Calculated properties

At the GGA-PBEsol level, C substituting for N (site 2 of 2) in YSc2N3 (C2/m) (1 in 15) (remark: doubtful) shows a substitution energy E_sub of 4.11 eV.